Calculated properties

r2SCAN+SOC run on CaRh3Sn2 in P6mm, hexagonal, neutral Sn_Rh defect, supercell size: 36 atoms finished: mean density of states in a window of roughly ±0.4 eV centred on EF = 0.393 states/eV per atom
WC run on Pt6PdAl in P4/mmm, tetragonal, neutral Pt_Al defect, supercell size: 32 atoms finished: mean density of states in a window of roughly ±0.4 eV centred on EF = 1.050 states/eV per atom